At the r2SCAN+D3(BJ) level, C12H4F4Cl2O2 (P-1) (at 4 GPa) shows a calculated electronic band gap of 0.94 eV.
At the HISS level, CoNi4Cu3 (Cmmm) (on the lattice of CoNi4Ag3) shows a calculated electronic band gap of 0.00 eV.
According to GW (G₀W₀@HSE06), BeZn₃S₃Se (Cm) has a calculated electronic band gap of 4.17 eV.
At the DFT (LDA) level, C12H12Cl4AuN2 (P-1) (at 0.5 GPa) shows a calculated electronic band gap of 0.00 eV.
At the HSE12s level, YRu₂GaC (Cmcm) shows a calculated electronic band gap of 0.00 eV.
According to hybrid DFT (HSE06), Au2GeSe3 (P31m) has a calculated electronic band gap of 0.00 eV.
At the hybrid DFT (HSE06) level, CdGePSb (I2₁2₁2₁) shows a calculated electronic band gap of 0.51 eV.
At the TASK level, PbHgSSe (Cm) shows a calculated electronic band gap of 0.57 eV.
At the hybrid DFT (HSE06) level, PbSbF₅ (Cc) shows a calculated electronic band gap of 5.59 eV.
At the hybrid DFT (HSE06) level, NaCuMnSe₂ (Cm) (+0.8% (001) biaxial strain) shows a calculated electronic band gap of 1.78 eV.
At the OFR2 level, AgPtCuAl₅ (P4mm) (lattice fixed to that of CoPtCuAl₅) shows a calculated electronic band gap of 0.00 eV.
At the TASK level, BaCaTi2O6 (Pmm2) shows a calculated electronic band gap of 3.12 eV.
According to DFT (LDA), HfTi₂Cr₂N₅ (R3m) (-3.6% (10-10) biaxial strain) has a calculated electronic band gap of 0.00 eV.
Measurements on unstrained Bi2S3 (Pnma) find a band gap of 1.3 eV (298 K). At the revTPSS level, bismuthinite (bismuth sulphide) (Pnma) ([001] axis strained uniaxially by -2%) shows a calculated electronic band gap of 1.38 eV.
According to HSE06+D3(BJ), C₁₄H₄S₁₂ (P-1) ((010) biaxial strain, ε_∥ = +2.4%, ε_⊥ = 0) has a calculated electronic band gap of 2.05 eV.
In experiments on InSbSe3 (α, orthorhombic), the band gap is 1.1 eV. At the PBEsol0 level, InSbSe3 (Cmc21) shows a calculated electronic band gap of 1.28 eV.